Computed values

hybrid DFT (HSE06) run on wurtzite GaN (P63mc), Ga on N's site, charge +3, spin 1/2, about Cs symmetry, nucleus: Ga with 2 N at 2.13 Å and 3 Ga at 2.38 to 2.39 Å, part of the defect and with the most spin (remark: this charge is never the stable one; the isotropic part lacks core polarization) finished: principal ⁶⁹Ga hyperfine value (smallest in size) = 301 MHz, principal ⁶⁹Ga hyperfine value (middle in size) = 302 MHz, principal ⁶⁹Ga hyperfine value (largest in size) = 678 MHz